First-principles data

At the r²SCAN level, orthorhombic Cu$_{8}$AgAl$_{4}$ [Pmm2, No. 25] shows a formation enthalpy of -0.11 eV atom⁻¹.
At the r²SCAN level, Sc2MgPd4In [P4/mmm] shows a formation enthalpy of -0.85 eV atom⁻¹.
According to r2SCAN+rVV10, orthorhombic Rb$_{4}$As$_{3}$ [Cmcm, No. 63] has a formation enthalpy of -0.55 eV atom⁻¹.
At the r²SCAN level, hexagonal RbNbSi$_{3}$O$_{9}$ [P$\bar{6}$c2, No. 188] shows a formation enthalpy of -2.95 eV atom⁻¹.